RbTaI6 (R-3m) / LMBJ / hole mass (harmonic mean over directions) 1.804 m_e
BaSrAu2S2Cl2 (P4mm) / PET-MAD-S 1.6 (machine-learned potential) / lowest optical phonon at the zone centre (negative if imaginary) -75.64 cm⁻¹